RaP₂O₆ (P-31m), using the RaAs₂O₆ cell parameters
functional: revPBE0
calculated direct gap E_g,dir: 6.257 eV

TaMoGe₂Si₂ (Amm2)
functional: TM
N(E) within ~0.2 eV of E_F: 0.276 states/eV per atom